Simulation summary

Compound & System & Functional & Remark & Result \\
\hline
reaction Ti(N(CH3)2)2Cl2* → Ti(N(CH3)2)Cl2* + N(CH3)2* on Al-terminated Al3Ti(110) precovered with 17.1 Al per nm² & 1.4 nm² cell & RPBE//rev-vdW-DF2 & no saddle was found on the path & energy of the proposed path's top relative to the gas-phase reactant 1.07 eV; energy of the proposed path's top less that on the clean surface, both relative to the gas 0.71 eV \\
reaction Sc(MeCp)3* → Sc(MeCp)2* + (MeCp)* on Al/Sc-terminated Al3Sc(111) precovered with 2.0 (MeCp) per nm² & 2.03 nm² cell & optB88-vdW//rev-vdW-DF2 & the same calculation in rev-vdW-DF2 missed its lab check on clean surfaces' barriers; the barrier may be too high, as the path starts above the reactants' lowest state; the surface itself rearranges; the layer rearranges into a higher form than its reference, and a lower one may exist; any barrier to entering the layer is left out; no saddle, and the path may rise further & energy of the proposed path's top relative to the gas-phase reactant -0.88 eV \\